Within r2SCAN, lanthanum orthoantimonate in No. 14 is found to have an incompressibility of 83 GPa.

Er3O2F5 in No. 62 was studied in r2SCAN, where its conduction-band effective mass equals 0.56 mₑ.